LaYNb4Ru6 (space group I4/mmm)
functional: WC
remark: doubtful: it includes the strain energy of another functional's geometry
energy of mixing from YNb2Ru3 and LaNb2Ru3 in the P4/mmm structure: 15.21 meV/atom